Calculated properties

According to HSE06, the (10$\bar{1}$1) surface plane of rhombohedral CuHPO$_{4}$ (cupric hydrogen phosphate) (No. 148) (terminated by Cu over HO$_{4}$, from the bulk band edges) has an electron affinity of 4.58 eV.
According to r²SCAN, the (100) surface plane of tetragonal Rb$_{3}$TiF$_{7}$ (No. 127) (terminated by Rb over F, from the bulk band edges) has an electron affinity of 2.72 eV.
According to HSE06, the (010) surface of Zn3Te2Se (Cc) (ending in Zn over 2 Te, from the bulk band edges) has an electron affinity of 3.52 eV.
According to HSE06, the (001) surface plane of monoclinic BaSrTiSe$_{4}$ (No. 11) (terminated by Ba over Se, from the bulk band edges) has an electron affinity of 1.66 eV.
According to HSE06, the (001) surface of Ca2ScWO6 (P21/c) (ending in Ca2O2 over 2 O, from the bulk band edges) has an electron affinity of 1.22 eV.
At the r2SCAN+rVV10 level, the (010) surface plane of orthorhombic HgCdTe$_{2}$ (No. 31) (terminated by CdTe over CdTe, from the bulk band edges) shows an electron affinity of 5.00 eV.
At the HSE06 level, the (100) surface plane of tetragonal BaSr$_{2}$GaO$_{4}$F (No. 140) (terminated by Sr over 2 O, from the bulk band edges) shows an electron affinity of -0.54 eV.
According to HSE06, the (100) surface plane of cubic Ba$_{2}$FeTaO$_{6}$ (barium iron tantalate) (No. 225) (terminated by half a plane of Ba$_{2}$O$_{2}$ over FeTaO$_{4}$, from the bulk band edges) has an electron affinity of 1.31 eV.
At the HSE06 level, the (100) surface plane of tetragonal CaAg$_{2}$ZrF$_{8}$ (No. 82) (terminated by F over F and 2 F, from the bulk band edges) shows an electron affinity of 3.00 eV.
At the HSE06 level, the (01-12) surface of Ba3(AsO4)2 (R-3m) (ending in O over Ba, from the bulk band edges) shows an electron affinity of 0.68 eV.
At the HSE06 level, the (010) surface plane of double perovskite LiLa$_{2}$IrO$_{6}$ (terminated by O over O, from the bulk band edges) shows an electron affinity of 4.53 eV.
At the HSE06 level, the (010) surface plane of antipolar orthorhombic zirconium(IV) oxide (terminated by O over Zr, O and O, from the bulk band edges) shows an electron affinity of 3.09 eV. When ZrO2 (phase not stated) is measured, the electron affinity is 2.4 eV.